When CGe3Pr5 (space group P63/mcm) is calculated with r²SCAN, the average imaginary part of the interband relative permittivity (800–2500 nm) is 22.

We ran r²SCAN on Ru5SiV2 (space group Pbam) and found that its average imaginary part of the interband relative permittivity (800–2500 nm) is 46.

When Au5MgTe (space group P4/mmm) is calculated with r²SCAN, the average imaginary part of the interband relative permittivity (800–2500 nm) is 42.

We ran r²SCAN on S3Sc6SeSi2 (space group C2/m) and found that its average imaginary part of the interband relative permittivity (800–2500 nm) is 12.

When VBe12 (space group I4/mmm) is calculated with r²SCAN, the average imaginary part of the interband relative permittivity (800–2500 nm) is 34.

We ran r²SCAN on Ge2La3Zn4 (space group C2/m) and found that its average imaginary part of the interband relative permittivity (800–2500 nm) is 28.

We ran r²SCAN on Ge2Sr3Zn3 (space group Cmcm) and found that its average imaginary part of the interband relative permittivity (800–2500 nm) is 20.

When Ag2Ga9Y3 (space group Immm) is calculated with r²SCAN, the average imaginary part of the interband relative permittivity (800–2500 nm) is 38.

When GeHf2 (space group P-62m) is calculated with r²SCAN, the average imaginary part of the interband relative permittivity (800–2500 nm) is 24.

When CGe3Ho5 (space group P63/mcm) is calculated with r²SCAN, the average imaginary part of the interband relative permittivity (800–2500 nm) is 22.

When Ag3Mg4Pt2 (space group C2/m) is calculated with r²SCAN, the average imaginary part of the interband relative permittivity (800–2500 nm) is 41.

When Ca3TiNb3N8 (space group R-3m) is calculated with r²SCAN, the average imaginary part of the interband relative permittivity (800–2500 nm) is 1.5.

We ran r²SCAN on NiSb7Zr3 (space group Pnma) and found that its average imaginary part of the interband relative permittivity (800–2500 nm) is 33.

When As3Ca3Pt2 (space group Cmcm) is calculated with r²SCAN, the average imaginary part of the interband relative permittivity (800–2500 nm) is 12.

We ran r²SCAN on Y3Co2Ge7 (space group Cmmm) and found that its average imaginary part of the interband relative permittivity (800–2500 nm) is 29.

We ran r²SCAN on InPd2Pt (space group Pmmn) and found that its average imaginary part of the interband relative permittivity (800–2500 nm) is 39.

We ran r²SCAN on Au5InPd2 (space group Pbam) and found that its average imaginary part of the interband relative permittivity (800–2500 nm) is 55.

We ran r²SCAN on HfIr6Zn5 (space group Cmmm) and found that its average imaginary part of the interband relative permittivity (800–2500 nm) is 24.

When InTiZn2 (space group P4/mmm) is calculated with r²SCAN, the average imaginary part of the interband relative permittivity (800–2500 nm) is 19.

We ran r²SCAN on Ag2Au3Pd (space group P21/m) and found that its average imaginary part of the interband relative permittivity (800–2500 nm) is 22.

We ran r²SCAN on Al4Fe3Mn (space group P4/mmm) and found that its average imaginary part of the interband relative permittivity (800–2500 nm) is 40.

We ran r²SCAN on ThCr2Si2-type Ir2Si2Sm and found that its average imaginary part of the interband relative permittivity (800–2500 nm) is 24.

When Al4Ra (space group I4/mmm) is calculated with r²SCAN, the average imaginary part of the interband relative permittivity (800–2500 nm) is 22.

When RuTa (space group P4/mmm) is calculated with r²SCAN, the average imaginary part of the interband relative permittivity (800–2500 nm) is 17.